DFT results

Calculations on a neutral H interstitial in Si2CO6 (C2) (36-atom cell) with PBEsol yield a net magnetic moment of the simulation cell (spin only) of 1 μB. Calculations on a substitutional Fe impurity at the W site in 2H-tungsten(IV) selenide (P6<sub>3</sub>/mmc) (+4.5% equibiaxial strain parallel to (0001), Fe doping level 25%) with r2SCAN+rVV10 yield a net magnetic moment of the simulation cell (spin only) of 2.094 μB and a maximum site-projected spin moment of 2.550 μB. Calculations on a neutral Br vacancy in vacancy-ordered double perovskite Cs2PtBr6 (Fm-3m) (36-atom cell) with r2SCAN yield a net magnetic moment of the simulation cell (spin only) of 0.997 μB and a maximum site-projected spin moment of 0.484 μB. With mBJ, we obtain for Al substituting for Ti in Ni2TiO4 (Fd-3m) (25% Al) a net magnetic moment of the simulation cell (spin only) of 15 μB and a maximum site-projected spin moment of 1.713 μB. Calculations on Sr substituting for K in KCrS2 (R-3m) (1 in 7) with LDA+U yield a net magnetic moment of the simulation cell (spin only) of 22 μB and a maximum site-projected spin moment of 3.314 μB. With PBEsol, we obtain for As substituting for S in a sheet of MoSSe (14.3% As) (remark: doubtful: the moment doesn't fit the electron count, so bands are partly filled on this k-mesh) a net magnetic moment of the simulation cell (spin only) of 0.568 μB and a maximum site-projected spin moment of 0.059 μB. With PBE, we obtain for a substitutional Mg impurity at the In site (next to 1 As, 1 P and 2 Sb) in In<sub>2</sub>Al<sub>2</sub>SbPAs<sub>2</sub> (Pm) (12.5% Mg substitution) (remark: doubtful) a net magnetic moment of the simulation cell (spin only) of 0.330 μB and a maximum site-projected spin moment of 0.037 μB. With r2SCAN+D3(BJ), we obtain for Nb substituting for Ti in LiLaTi2O6 (Pmm2) (1 in 8) (remark: doubtful: the moment doesn't fit the electron count, so bands are partly filled on this k-mesh) a net magnetic moment of the simulation cell (spin only) of 0.556 μB and a maximum site-projected spin moment of 0.062 μB.